According to HSE06@PBE, the (11-20) Al1 Ga1 N2 surface in P3m1, trigonal (d$_{slab}$ = 4.7 Å) has a computed electronic band gap of 2.88 eV.

At the MACE-MPA-0 (machine-learned potential) level, Al1 Ga1 In1 O6 Sc1 in R3, rhombohedral shows a c$_{44}$ of 74.73 GPa, a frequency of the highest optical mode at Γ in the computed cell of 640.2 cm⁻¹, a mixing enthalpy with respect to R3 InGaAl$_{2}$O$_{6}$ and R3 InGaSc$_{2}$O$_{6}$ of 6.044 meV per atom, a ν$_{H}$ of 0.290, a longitudinal wave speed c$_{L}$ in a polycrystal of 7.115 km/s and an aggregate shear-wave velocity V$_{S}$ of 3.868 km/s.

According to PBEsol, a substitutional P impurity at the S site (site 1 of 5) in S5 Se1 Zn6 in P3m1, trigonal (6.67% P doping) has a length of lattice vector a of 3.808 Å, a unit-cell parameter c of 18.83 Å, a mean dopant–neighbour distance over the 4 closest atoms of 2.296 Å and a ΔV$_{atom}$/V$_{atom}$ of 0.060 %.

At the PBE level, the (11-20) Ba1 Mg2 P2 surface in P-3m1, trigonal (d$_{slab}$ = 6.6 Å) shows an average distance from each atom to its closest neighbor of 2.694 Å, a z$_{max}$ − z$_{min}$ of the slab's atomic positions of 4.566 Å and a min. internuclear distance of 2.533 Å.

According to r2SCAN+D3(BJ)-ATM, a neutral Al vacancy (site 2 of 2) in Al2TaNbO8 in Pnc2 (48-atom cell) has a net spin magnetisation per cell of 3 μB and a maximum site-projected spin moment of 0.693 μB.

At the PBE level, PtPdSi2 in Pmn21 shows a heat of formation of -0.61 eV/atom.

According to PBEsol, the (110) Ag1 Cu1 In4 surface in Cmme, orthorhombic (d$_{slab}$ = 9.4 Å) has a work function of 4.13 eV.

At the r2SCAN level, the (001) B11 ZrAg surface (d$_{slab}$ = 13.1 Å) shows a work function of 4.03 eV.

According to PBEsol, the (001) rock-salt ScN surface (d$_{slab}$ = 11.2 Å) has a surface energy σ of 1.35 J m-2.

According to PBE, Al1 Ga1 S3 in R3c, rhombohedral has a length of lattice vector a of 6.139 Å, a unit-cell parameter c of 16.63 Å, a calculated density of 3.542 g cm⁻³, an average distance from each atom to its closest neighbor of 2.398 Å and a mean separation ⟨d⟩ between aluminum and its 6 closest neighbors of 2.433 Å.

At the PBE level, Nb1 O6 Sb5 in I4/mmm, tetragonal (remark: doubtful: it includes the strain energy of another functional's geometry) shows a heat of formation of -0.83 eV/atom.

According to optB88-vdW, an ultrathin sheet of alpha-SnO in P4/nmm, tetragonal (3-layer slab) has a CBM depth below vacuum of 3.43 eV. Experimentally, SnO (P4/nmm) has an electron affinity of 3.8 eV (printed film about 4 nm thick, UPS).